Simulation summary

TM predicts that NaAl2BiO6 (space group R3) has a m_e* of 0.36 m₀.
GGA-PBEsol predicts that MgAg2SiS4 (space group P-42m) (remark: doubtful) has a m_e* of 0.23 m₀.
rev-vdW-DF2 gives Rb2CaCdF6 (space group Fm-3m) a m_e* of 0.54 m₀.
BLYP predicts that K3NaS4O10 (space group Pm) (remark: doubtful) has a m_e* of 3.27 m₀.
r2SCAN meta-GGA predicts that BeZn4SSe4 (space group R3m) has a m_e* of 0.17 m₀.
r2SCAN meta-GGA predicts that BaSiCl6 (space group Fm-3m) has a m_e* of 0.59 m₀.
MGGAC predicts that Sn3TeSe5 (space group R3) has a m_e* of 0.34 m₀.
r2SCAN meta-GGA gives Mg6ZnO7 (space group I4/mmm) a m_e* of 0.45 m₀.
r2SCAN+D3(BJ) gives ScIn3AlN5 (space group R3m) a m_e* of 0.16 m₀.
BEEF-vdW gives CsKAuP (space group Ama2) a m_e* of 0.36 m₀.
WC predicts that Cu3NbSe3Te (space group R3m) has a m_e* of 1.01 m₀.
r2SCAN meta-GGA predicts that BaRuCdH6 (space group Cm) has a m_e* of 0.96 m₀.
DFT-LDA predicts that Mg3BeSe4 (space group P-43m) has a m_e* of 0.19 m₀.
optB88-vdW predicts that Al2Ga2SbAs3 (space group Pmm2) has a m_e* of 0.03 m₀.
LAK predicts that Mg2SeTe (space group P4/mmm) has a m_e* of 0.25 m₀.
r2SCAN meta-GGA predicts that CsInS2 (space group R-3m) has a m_e* of 0.24 m₀.